Calculated properties

[r2SCAN+rVV10] molybdic anhydride-II, Mo-site Zr (Zr(Mo)), 1 in 8: lattice constant a = 3.895 angstrom, b = 3.716 angstrom, cell length c = 7.071 angstrom, average bond length at the dopant site (4 nearest neighbors) = 2.037 angstrom, lattice volume change on a per-atom basis = 0.813 %
[GGA-PBEsol] La2PdO2 in #139, La-site Gd (Gd(La)), 1 in 10: lattice constant a = 3.944 angstrom, cell length c = 12.79 angstrom, average bond length at the dopant site (4 nearest neighbors) = 2.265 angstrom, lattice volume change on a per-atom basis = 0.091 %